{"compound": "fluorine-passivated Si(100)-2×1 surface with one fluorine atom on each dimer atom", "system": "etch step (*O)(*Si)(*SiF)SiF + HF(g) → (*Si)(*SiF)SiF2···*OH (HF adding across the Si-O back bond; O inserted in one of its back bonds), simulation cell of 1.18 nm²", "method": "HSE06-D3(BJ)//r2SCAN+rVV10", "remark": "r2SCAN+rVV10 missed its lab check on barriers", "barrier height ΔE‡ above the adsorbed pre-reaction complex [eV]": 1.21, "ETS (relative to separated reactants) [eV]": 0.87, "reverse activation barrier [eV]": 0.45}
{"compound": "alpha-cristobalite SiO2 (101) surface, single silanol coverage 4.9 /nm²", "system": "reaction O-BCl2* + H2O + H2O → O-BCl(OH)* + HCl + H2O (co-reactant's ligand exchange; following O-H* + BCl3 → O-BCl2* + HCl; the grafted B is bonded to one O of the surface), A = 1.63 nm² per surface cell", "method": "rev-vdW-DF2//r2SCAN+rVV10", "remark": "r2SCAN+rVV10 missed its lab check on barriers", "ΔE‡ (from the adsorbed state) [eV]": 0.26, "TS energy vs. separated reactants [eV]": -1.31, "reverse reaction barrier relative to the adsorbed product state [eV]": 0.11, "energetic span of the reaction path, desorption included (largest rise from any state to a later one) [eV]": 1.10}